Calculated properties

densified vitreous SiO2, one CO molecule by r²SCAN+rVV10 (remark: not checked against measurements; the glass is a bond-switching model) -> energy of solution at the energetically preferred site (w.r.t. the free gas, negative means bound, median of 5 model cells) -0.10 eV, E_sol + ΔZPE (lowest-energy site, free-gas reference, negative if bound, median of 5 cells) -0.05 eV
BPSG with an atomic ratio B:P:Si = 3:2:14 (modeled as Si28B6P4O75), one Xe atom by r²SCAN on r²SCAN+rVV10 geometries (remark: not checked against measurements; the glass is a bond-switching model) -> energy of solution at the energetically preferred site (w.r.t. the free gas, negative means bound, median of 5 model cells) 0.24 eV
organosilicate glass (SiCOH) with two methyl groups to three Si (modelled as Si27C18O45H54), one H2 molecule by PBE0-D3(BJ) on r²SCAN+rVV10 geometries (remark: not checked against measurements; the glass is a bond-switching model) -> energy of solution at the energetically preferred site (w.r.t. the free gas, negative means bound, median of 5 model cells) -0.13 eV
Si36F8O68 model of FSG (SiOF) containing 7 atom % F, one NO molecule by r²SCAN on r²SCAN+rVV10 geometries (remark: not checked against measurements; the glass is a bond-switching model; the search can miss sites where the gas takes an electron or reacts) -> energy of solution at the energetically preferred site (w.r.t. the free gas, negative means bound, median of 5 model cells) -0.12 eV
PSG with a 1:8 P:Si atomic ratio (modeled as Si32P4O74), one H2O molecule by r²SCAN+rVV10 (remark: not checked against measurements; the glass is a bond-switching model) -> energy of solution at the energetically preferred site (w.r.t. the free gas, negative means bound, median of 5 model cells) -0.62 eV, E_sol + ΔZPE (lowest-energy site, free-gas reference, negative if bound, median of 5 cells) -0.49 eV